{"compound": "bare Ru(0001)", "system": "loss peak (mostly the antisymmetric deformation of CH3 bonded to C) in the infrared difference spectrum (after less before, reacting groups only, field normal to the surface, 20 cm-1 line width) of the step Et* → CH2=CH2* + H* (earlier: Et is adsorbed alone), 1.0 nm² cell", "method": "r2SCAN+rVV10", "remark": "not checked against measurements; the product may have lower forms", "infrared intensity lost (per cell, as that of one line of the same height) [km/mol]": 1.7}
{"compound": "SiO2(101) (α-cristobalite, 4.9 single silanols/nm²)", "system": "loss peak (mostly the C-H stretch of CH bonded to two C and Ru) in the infrared difference spectrum (after less before, reacting groups only, field normal to the surface, 20 cm-1 line width) of the step O-Ru(EtCp)* + N2H4 → O-Ru(NHNH2)* + EtCpH (earlier: Ru(EtCp)(dmpd) binds at O-H and loses dmpd as Hdmpd; dmpd = 2,4-dimethylpentadienyl), 1.6 nm² cell", "method": "r2SCAN+rVV10", "remark": "not checked against measurements; the product may have lower forms", "infrared intensity lost (per cell, as that of one line of the same height) [km/mol]": 2.4}